low-density a-InGaZnO₄ model with ρ = 5.53 g·cm⁻³, Ga atom (bonded to 4 O at 1.85 to 1.91 Å), quenched structure 1, no defects
functional: LAK on r²SCAN geometries
remark: such values missed their lab check; a learned potential made the glass
gallium-71 quadrupolar coupling C_Q: 14.2 MHz